Calculated properties

1. orthorhombic PbBaO$_{3}$, phosphorus at the oxygen position (5-fold site), 1 in 18: r²SCAN cell length a 6.091 Å, unit-cell parameter b 8.783 Å, unit cell dimension c 6.200 Å, avg. dopant–NN distance (2 neighbors) 2.503 Å, atomic volume change ΔΩ/Ω$_{0}$ 5.038 %
2. ErRbO$_{2}$ (space group R$\bar{3}$m, No. 166): HSE net magnetic moment μ 0.8 μB per atom
3. ZnSc$_{6}$Sb$_{2}$ (space group P$\bar{6}$2m, No. 189): GGA-PBEsol c$_{33}$ 111.1 GPa, c$_{44}$ 56.62 GPa, VRH Poisson's ratio 0.245
4. (10$\bar{1}$0)-oriented CuCaAs surface (space group P$\bar{6}$2m, No. 189), 17.5 Å film: HSE computed band-gap energy 0.3 eV